DFT results

Calculations on an O atom (bonded to 1 In, 1 Ga and 2 Zn; 2.70 Å from the defect) at interstitial H (charge -1; as H on metal; nearest metals Zn at 1.7 Å, Ga at 1.7 Å, Zn at 2.7 Å, Ga at 3.2 Å and Ga at 3.2 Å) in InGaZnO₄ (amorphous) with r2SCAN (remark: such values missed their lab check; a learned potential made the glass; usually not the lowest form at this charge) yield an oxygen-17 quadrupolar coupling C_Q of 1.27 MHz and an asymmetry ηQ of the quadrupole coupling tensor of 0.33.